DFT results

| formula | case | theory | remark | ionization energy [eV] |
|---|---|---|---|---|
| AgP<sub>2</sub>BiSe<sub>6</sub> | free-standing 2D crystal | HSE06@PBE | doubtful | 6.23 |